monoclinic ScWMo4 in #12
functional: PET-OMat-S (machine-learned potential)
cell volume per atom: 16.4 Å³ per atom

cubic IrSn2 in #225, +1.6% biaxial strain in the (001) plane
functional: HSEsol
theoretical band gap: 0.00 eV
experiment: unstrained IrSn2 (Fm-3m): band gap = 0 eV (a metal, no gap)